Computed values

We ran PET-MAD-S 1.6 (machine-learned potential) on ScGa₅InN₇ (R3m) and found that its elastic stiffness constant C44 is 51.98 GPa, its Hill-averaged Poisson ratio is 0.303, its longitudinal wave speed cL in a polycrystal is 6.824 km s⁻¹, its isotropic aggregate VS is 3.629 km s⁻¹ and its Debye temperature derived from elastic moduli is 521.9 K.

When YTi₂S (R3m) is calculated with HSE06, the E_f is -0.60 eV per atom.

When PtSi2 (Fm-3m) is calculated with r²SCAN, the frequency of the lowest Γ-point optical mode (negative values denote imaginary frequencies) is 255.4 cm^-1.

When SnHfS₄ (P3m1) (+1.5% uniaxial strain along [1-100]) is calculated with GLLB-SC, the calculated direct band gap is 2.878 eV.

When BiIn₂RbI₆ (R3) is calculated with PBEsol, the E_f is -0.80 eV per atom.

When Ti2Cu3Ga (R-3m) is calculated with PET-OMat-S (machine-learned potential), the volume is 14.1 Å^3/atom.

We ran PBEsol on GaTiN₂ (R3m) and found that its volume is 11.6 Å^3/atom.

When ZnNiPtHf (Imm2) is calculated with r²SCAN+rVV10, the DOS within ~0.4 eV of EF is 0.554 states/eV per atom.

When Sr2ZrPbO6 (Pm) is calculated with PBEsol, the directionally averaged hole effective mass (harmonic mean) is 2.432 mₑ, the GH is 24.40 GPa, the Hill-averaged Young's modulus is 65.23 GPa, the Hill-averaged Poisson ratio is 0.336 and the longitudinal wave speed cL in a polycrystal is 4.438 km s⁻¹.

When ordered RhZn₀.₅Mg₀.₅ (P4/mmm) is calculated with AM05, the frequency of the lowest Γ-point optical mode (negative values denote imaginary frequencies) is 141.9 cm^-1.

When La₃O₄Br (P4/mmm) is calculated with MACE-MPA-0 (machine-learned potential), the volume is 20.3 Å^3/atom.

When InBa₂O₄ (I4/mmm) is calculated with PBEsol, the E_f is -2.10 eV per atom.

We ran HSE06 on Pd₂VTa (P4mm) and found that its DOS within ~0.4 eV of EF is 0.621 states/eV per atom, its maximum zone-centre vibrational frequency of the computational cell is 273.8 cm^-1 and its energy of mixing ΔE_mix (reference states: TaPd and VPd, both in space group P4/nmm) is 16.50 meV per atom.

When Ti₃Al (trititanium aluminide) (Pmmn) is calculated with MEAM (force field), the relative energy vs. the P63/mmc polymorph is 32.67 meV per atom.

When Rb3AgTe (P63/m) (on the lattice of Cs3AgTe) is calculated with HSE06, the calculated band gap Eg is 0.00 eV.

When hexagonal cadmium selenide is calculated with HSE06, the density ρ is 5.477 g/cm^3, the average distance from each atom to its closest neighbor is 2.660 angstrom, the a is 4.348 angstrom, the c-axis lattice parameter is 7.088 angstrom and the average Se-site bond length (4 nearest neighbors) is 2.661 angstrom. Experiment gives it a density of 5.653 g/cm³ and a = 4.298, c = 7.002 Å (wurtzite, 298 K, X-ray diffraction).

We ran PET-OMat-S (machine-learned potential) on Ga₃P₂As (I4̄m2) (-3% biaxial strain in the (001) plane) and found that its frequency of the lowest Γ-point optical mode (negative values denote imaginary frequencies) is 74.45 cm^-1.

We ran r²SCAN+D3(BJ) on SnTiZrS₆ (P3m1) (-1% uniaxial strain along [11-20]) and found that its a is 3.585 angstrom, its c-axis lattice parameter is 17.50 angstrom, its density ρ is 3.860 g/cm^3, its average distance from each atom to its closest neighbor is 2.512 angstrom, its minimum first-shell coordination distance d_min of Zr is 2.540 angstrom and its longest Zr bond length in the first coordination shell is 2.548 angstrom.

When HfPtCuIn (F-43m) is calculated with HISS, the DOS within ~0.2 eV of EF is 0.216 states/eV per atom and the mean carrier speed at the Fermi energy is 5.546 10⁵ m/s.

When CaRbCsCl₂Br₂ (I4mm) is calculated with r²SCAN, the average high-frequency dielectric constant is 2.566, the isotropically averaged refractive index n(λ → ∞) is 1.602 and the Δn (ne − no) is 0.012.

We ran r²SCAN on AuCd2AlS4 (I-42m) and found that its volume is 23.0 Å^3/atom.

We ran PET-MAD-S 1.6 (machine-learned potential) on ordered ZnSe₀.₁₂₅Te₀.₈₇₅ (P4̄2m) and found that its GH is 24.28 GPa, its Hill-averaged Young's modulus is 62.41 GPa, its elastic stiffness constant C11 is 69.60 GPa, its elastic stiffness constant C12 is 37.56 GPa, its elastic stiffness constant C13 is 38.21 GPa and its elastic stiffness constant C33 is 68.76 GPa.

When Y2Cu2Te (P-6m2) is calculated with MACE-MPA-0 (machine-learned potential), the bulk modulus is 63 GPa.

We ran r²SCAN+SOC on Sn₂YLa (P4/mmm) and found that its DOS within ~0.2 eV of EF is 0.862 states/eV per atom.

When SnZn₆O₈ (Fm3̄m) is calculated with HSE06, the calculated band gap Eg is 2.91 eV.

We ran PBEsol on Sr2MgZn (R3m) and found that its electrical resistivity at 300 K is 53.3 μΩ·cm.

We ran PBEsol on Al₃Zr (zirconium trialuminide) (P4/mmm) (remark: without LO-TO splitting) and found that its highest-frequency Γ mode without LO–TO splitting is 276 cm^-1.

When HgZn₂Se₂Te (Cm) is calculated with LDA, the bulk modulus is 58 GPa.

We ran r²SCAN on Zn₂SnCdTe₄ (I4̄) (-1.5% uniaxial strain along [001]) and found that its volume is 33.9 Å^3/atom.

When Rb₃ClBr₂ (P3̄m1) is calculated with WC, the directionally averaged hole effective mass (harmonic mean) is 1.753 mₑ.

When ScSrBa₂ (F4̄3m) is calculated with PBEsol, the volume is 43.4 Å^3/atom.

We ran r²SCAN on RhScTe (F4̄3m) (+2.25% biaxial strain in the (001) plane) and found that its volume is 21.1 Å^3/atom.